Computed values

Task: estimate the GGA-PBEsol result for VPdCoNi (space group Pmmm).
Answer: atomic volume 11.8 Å^3/atom